First-principles data

At the DFT-r2SCAN level, an O atom (bonded to 2 In, 1 Ga and 1 Zn; 2.55 Å from the defect) at an O vacancy (charge 0; the missing O was bonded to 1 Ga and 3 Zn; nearest metals Ga at 1.6 Å, Zn at 1.7 Å, Zn at 1.9 Å, Zn at 2.4 Å and Zn at 3.4 Å) in amorphous In-Ga-Zn oxide (In:Ga:Zn = 2:1:3) (remark: not checked against measurements; a learned potential made the glass; with the core hole its sign may differ) shows an initial-state O 1s binding-energy shift (relative to its element's mean in the defect-free film) of 0.03 eV and an initial-state O 1s binding-energy shift (relative to the same atom without the defect) of 0.08 eV.
At the DFT-r2SCAN level, an O atom (bonded to 1 In and 2 Ga; 3.19 Å from the defect) at interstitial H (charge -1; as a hydroxyl; nearest metals Ga at 2.5 Å, Ga at 2.5 Å, Ga at 2.7 Å, Ga at 2.9 Å and Zn at 2.9 Å) in amorphous 1:4:1 indium-gallium-zinc oxide (remark: not checked against measurements; a learned potential made the glass; metals trap two of the electrons, and in HSE06 such forms are almost never as stable as charge +1; includes a lasting rearrangement of the glass; without the cell's charged background, about 0.2 eV higher per unit of positive charge; with the core hole its sign may differ) shows an initial-state O 1s binding-energy shift (relative to its element's mean in the defect-free film) of -0.04 eV and an initial-state O 1s binding-energy shift (relative to the same atom without the defect) of -0.41 eV.